## MnSb2O4 [P42/mbc], temperature: 300
Boltzmann equation in PET-OMat, on a structure that the potential relaxed and DFT didn't results
mean lattice thermal conductivity κ_L at 300 K (BTE, machine learning potential): 1.53 W m⁻¹ K⁻¹
BTE-calculated κ_latt in the direction of easiest heat flow at 300 K (ML interatomic potential): 1.87 W m⁻¹ K⁻¹
lattice thermal conductivity along the least conductive direction at 300 K (BTE, machine-learned potential): 1.36 W m⁻¹ K⁻¹
highest-to-lowest directional ratio of lattice thermal conductivity κ_l at 300 K obtained by solving the BTE with a machine learning potential (MLP): 1.37
mean lattice contribution to the thermal conductivity at 300 K with all elements monoisotopic (Boltzmann equation, machine-learnt potential): 1.53 W m⁻¹ K⁻¹
phonon ⟨Γ/ω⟩ at 300 K (MLIP, BTE): 3.90 %